First-principles data

Within OFR2, the hafnium molybdenum titanium nitride Hf2MoTiN2 (space group Amm2) is found to have a mean atomic volume of 13.5 Å^3/atom. Within WC, intermetallic Ti2MoGa (space group P4/mmm) is found to have a mean atomic volume of 15.5 Å^3/atom. Within SevenNet-0 (machine-learned potential), the lithium strontium tin nitride Li4Sr3Sn2N6 (space group C2/m) is found to have a mean atomic volume of 14.8 Å^3/atom. Within DFT (r2SCAN), the barium lanthanum zirconium oxide Ba2LaZrO6 (space group C2/m) is found to have a mean atomic volume of 16.8 Å^3/atom.